Computed values

With DFT (PBE), we obtain for α-zirconium (No. 194) an average DOS within approximately ±0.2 eV of the Fermi level of 1.026 states/eV per atom, an average Fermi velocity of 2.875 10⁵ m/s and an energy relative to bcc of -81.29 meV per atom.

Calculations on InCuSn (I4/mmm) (on the lattice of AgCuSn) with PBEsol+D3(BJ) yield an average DOS within approximately ±0.2 eV of the Fermi level of 0.314 states/eV per atom.

Calculations on Ni2 Pd1 Pt1 Si4 (No. 6) with DFT (PBE) yield an average DOS within approximately ±0.2 eV of the Fermi level of 0.275 states/eV per atom.

With PBE+D3(BJ), we obtain for Re1 S3 Se1 W1 (No. 156) an average DOS within approximately ±0.2 eV of the Fermi level of 0.413 states/eV per atom.

With DFT (PBEsol), we obtain for C1 N1 Ti1 Zr1 (No. 123) (under uniaxial strain of +1.5% in the [100] direction) an average DOS within approximately ±0.2 eV of the Fermi level of 0.324 states/eV per atom, an average Fermi velocity of 6.209 10⁵ m/s, an E_strained − E_unstrained of 3.059 meV per atom and a uniaxial stress (tension positive) of 5.952 GPa.

With vdW-DF2, we obtain for Pd (Im-3m) an average DOS within approximately ±0.2 eV of the Fermi level of 1.567 states/eV per atom, an average Fermi velocity of 3.845 10⁵ m/s and a ΔE relative to I4/mmm of 0.61 meV per atom.

Calculations on Ge1 Ir2 Ni2 Si1 (No. 187) with DFT-LDA yield an average DOS within approximately ±0.2 eV of the Fermi level of 0.512 states/eV per atom.

Calculations on As3 B1 In2 (No. 156) with PBE+SOC yield an average DOS within approximately ±0.2 eV of the Fermi level of 0.064 states/eV per atom.

With DFT (PBE), we obtain for In3 Pd1 (No. 221) (remark: doubtful) an average DOS within approximately ±0.2 eV of the Fermi level of 0.341 states/eV per atom and an average Fermi velocity of 10.97 10⁵ m/s.

With r2SCAN meta-GGA, we obtain for Ru3Al4 (Cm) an average DOS within approximately ±0.2 eV of the Fermi level of 0.525 states/eV per atom.

Calculations on Au5Sn (R32) with DFT (PBE) yield an average DOS within approximately ±0.2 eV of the Fermi level of 0.287 states/eV per atom.

Calculations on Al1 Nb1 Ru2 (No. 123) (under uniaxial strain of +2.4% in the [100] direction) with DFT (PBE) yield an average DOS within approximately ±0.2 eV of the Fermi level of 0.325 states/eV per atom, an E_strained − E_unstrained of 7.116 meV per atom and a uniaxial stress (tension positive) of 6.518 GPa.

With optB88-vdW, we obtain for C6 Mg1 (No. 191) an average DOS within approximately ±0.2 eV of the Fermi level of 0.089 states/eV per atom.

Calculations on europium telluride (EuTe) (No. 225) with r2SCAN meta-GGA (remark: doubtful) yield an average DOS within approximately ±0.2 eV of the Fermi level of 0.516 states/eV per atom and a degree of spin polarisation around EF of 85.96 %.

Calculations on Cl2 P2 Pt1 Zr1 (No. 10) with DFT (PBEsol) yield an average DOS within approximately ±0.2 eV of the Fermi level of 0.278 states/eV per atom.

With DFT (PBE), we obtain for Ag2 Cu3 In1 Sn2 (No. 6) (under uniaxial strain of +1% in the [010] direction) an average DOS within approximately ±0.2 eV of the Fermi level of 0.316 states/eV per atom, an E_strained − E_unstrained of 0.303 meV per atom and a uniaxial stress (tension positive) of 0.536 GPa.